DFT results

Calculations on a nanosheet of SnHgSeTe in R3m, No. 160 (N = 4 layers) with LDA (remark: doubtful) yield a work function φ of 4.60 eV. In experiments on Bi (R-3m), the work function is 4.4 eV (average of many determinations). With r2SCAN+rVV10, we obtain for the (11-20) facet of rhombohedral elemental bismuth in R-3m, No. 166 (d_slab = 9.2 Å) a work function φ of 4.17 eV. Calculations on the (11-20) facet of Zr2RuFeSe2 in R3m, No. 160 (d_slab = 6.3 Å) with GGA-PBE (remark: doubtful) yield a work function φ of 3.49 eV. With GGA-PBE, we obtain for the (010) facet of copper indium ditelluride in C2/m, No. 12 (d_slab = 8.3 Å) a work function φ of 4.75 eV.